SnSi3 in #8, (001) in-plane biaxial strain of -1.5% by LDA (remark: doubtful: the gap is so narrow that the bands may be crossed or inverted) -> calculated smallest direct gap 0.407 eV
BaCaZnSb2 in #36 by r2SCAN -> electron band mass 0.28 m_0
Ba2SrRuO6 in #87, (001) in-plane biaxial strain of -1.5% by r2SCAN (remark: not the ground state) -> calculated band-gap energy 0.0 eV
Y2PdAg in #123, (110) in-plane biaxial strain of -1% by HSE06 -> cell volume per atom 23 Å^3/atom
Ag2PbGeCl6 in #146 by HSE06 -> theoretical density 4.008 g/cm3, mean nearest-neighbour distance 2.533 Å, lattice constant a 7.198 Å, c-axis lattice parameter 19.62 Å, avg. NN distance at the Ag site (6 neighbors) 2.888 Å
CrMn2Ru in Fm-3m by PBEsol+DMFT -> maximum long-time d-shell magnetic moment in the paramagnetic phase 3.768 μB, maximum instantaneous local moment of a d shell 3.966 μB
BaGeF6 in R-3 by HSE06 -> calculated smallest direct gap 8.830 eV, arithmetic mean of the Voigt and Reuss shear moduli 7.33 GPa, VRH-averaged elastic modulus E 11.36 GPa, single-crystal elastic constant C11 11.76 GPa, single-crystal elastic constant C12 -8.71 GPa, single-crystal elastic constant C13 1.51 GPa
B7As2Sb5 in R3m by MACE-MPA-0+D3(BJ) (machine-learned potential) -> K0 132 GPa
wurtzite MgSe, uniaxial [1-100] strain of +2.25% by PBEsol (remark: without LO-TO splitting) -> highest-frequency Γ mode without LO–TO splitting 283 cm^-1
TaWMo2N4 in #164, pressure: 12 GPa by HSE06 -> calculated band-gap energy 0.0 eV
CaRu2C2 in #70 by HSE06 -> calculated band-gap energy 0.0 eV
NaLi3Cl3Br in Pm-3m by PBEsol -> calculated band-gap energy 5.5 eV
CdCu4S4Se in #160 by PBEsol -> frequency of the lowest Γ-point optical mode (negative values denote imaginary frequencies) 29.27 cm^-1
InGaAlN3 in #156, (11-20) in-plane biaxial strain of -3% by PET-OMat-S (machine-learned potential) -> lattice thermal conductivity (κxx + κyy + κzz)/3 at 300 K 64.44 W/mK, lattice thermal conductivity perpendicular to the c axis at 300 K 76.85 W/mK, c-axis lattice thermal conductivity at 300 K 39.62 W/mK, mean phonon thermal conductivity κph at 300 K, excluding phonon-isotope scattering 66.17 W/mK
Rb3KS2 in #115 by WC -> electron band mass 0.33 m_0
Mg2ZrGeN4 in #31 by LDA -> electron band mass 1.07 m_0
ZrTiGe2O8 in #82 by PBEsol+DMFT -> maximum long-time d-shell magnetic moment in the paramagnetic phase 0.022 μB, maximum instantaneous local moment of a d shell 1.148 μB
LaNi2Mg in R-3m by PBEsol (remark: without LO-TO splitting) -> highest-frequency Γ mode without LO–TO splitting 327 cm^-1
AgNCO in #11 by TASK -> calculated band-gap energy 4.2 eV
BaIrNiCu in R3m, +1.6% biaxial strain in the (0001) plane by HSE06 (remark: without LO-TO splitting) -> highest-frequency Γ mode without LO–TO splitting 217 cm^-1
TiZr2Al in #139 by PET-MAD-S 1.6 (machine-learned potential) -> cell volume per atom 20 Å^3/atom
Zr3Sb in #59 by r2SCAN -> theoretical density 7.407 g/cm3, mean nearest-neighbour distance 3.030 Å, lattice constant a 5.151 Å, unit-cell parameter b 6.070 Å, c-axis lattice parameter 5.671 Å, avg. NN distance at the Sb site (12 neighbors) 3.154 Å
Mg3ZnCd in Imm2, at 1 GPa by PBEsol -> frequency of the lowest Γ-point optical mode (negative values denote imaginary frequencies) 50.86 cm^-1
ZrMo2SiC4 in #156, (10-10) in-plane biaxial strain of -1% by LDA -> calculated band-gap energy 0.0 eV
Ba2CdO3 in #71 by SevenNet-0 (machine-learned potential) (remark: without LO-TO splitting) -> highest-frequency Γ mode without LO–TO splitting 357 cm^-1
zinc-blende BeS in F-43m, +0.75% biaxial strain in the (110) plane by r2SCAN -> cell volume per atom 15 Å^3/atom
V3Ag in #65 by SevenNet-l3i5 (machine-learned potential) -> K0 142 GPa
IrGe in P213 by HISS (remark: without LO-TO splitting) -> highest-frequency Γ mode without LO–TO splitting 234 cm^-1
Ga5AlN2P4 in P3m1 by HSE06 (remark: doubtful: it includes the strain energy of another functional's geometry) -> ΔEf -0.3 eV atom⁻¹
InGaAl2Sb4 in #8 by LAK (remark: doubtful: it includes the strain energy of another functional's geometry) -> ΔEf -0.3 eV atom⁻¹
CrCo2Al in Fm-3m by PET-OMat-S (machine-learned potential) -> frequency of the lowest Γ-point optical mode (negative values denote imaginary frequencies) 222.8 cm^-1
MgCd3S3Se in #156, (0001) in-plane biaxial strain of +1.2% by SCAN0 -> calculated band-gap energy 2.9 eV